Within r²SCAN+rVV10, orthorhombic Mg3Pd2Ga9 intermetallic (#71) is found to have a volume of 16.8 Å³ per atom.

Within r2SCAN meta-GGA, hexagonal YPd6Ga4 intermetallic (#187) is found to have a volume of 16.2 Å³ per atom.

Within r2SCAN meta-GGA, hexagonal SrNi2Al9 intermetallic (#191) is found to have a volume of 17.5 Å³ per atom.

antiperovskite Ni3CuN was studied in r2SCAN meta-GGA, where its volume equals 10.1 Å³ per atom.

Within r²SCAN+rVV10, orthorhombic barium copper oxide Ba2CuO3 (#71) is found to have a volume of 16.8 Å³ per atom.

Within r²SCAN+rVV10, orthorhombic polyethylene (#62) is found to have a volume of 7.0 Å³ per atom.

Within r2SCAN meta-GGA, Ba8La15TiO32 (C2/m) is found to have a volume of 20.1 Å³ per atom.

orthorhombic magnesium zirconium nitride MgZr2N3 (#62) was studied in r2SCAN meta-GGA, where its volume equals 11.6 Å³ per atom.

Within r²SCANh, tetragonal silver copper indium telluride AgCu7In8Te16 (#82) is found to have a volume of 30.6 Å³ per atom.

Within DFT (PBEsol), La2Zn5Al (Amm2) is found to have a volume of 19.7 Å³ per atom.

Within r2SCAN meta-GGA, hexagonal barium niobium sulfide BaNbS3 (#194) is found to have a volume of 23.7 Å³ per atom.

triclinic TlLa2CuW4O16 (#1) was studied in HSE06 hybrid DFT, where its volume equals 14.5 Å³ per atom.

Within r2SCAN meta-GGA, Sc2InS4 (Fd-3m) is found to have a volume of 22.6 Å³ per atom.

Within r2SCAN meta-GGA, monoclinic ordered Sr0.25Ca0.75MgSi2O6 (#3) is found to have a volume of 11.1 Å³ per atom.

tetragonal strontium europium indium nitride Sr2Eu2In2N (#141) was studied in r²SCAN+rVV10, where its volume equals 27.9 Å³ per atom.

orthorhombic VMo5 intermetallic (#65) was studied in DFT-LDA, where its volume equals 14.6 Å³ per atom.